Simulation summary

- Cs2V4O9 (space group I-42d): r2SCAN+U in-plane (ab) hole effective mass 13 mₑ
- ZnH4C4O4 (space group C2/c): r2SCAN hole effective mass along [100] 9.7 mₑ, hole effective mass along the b axis 14 mₑ, effective hole mass along the ab-plane normal 34 mₑ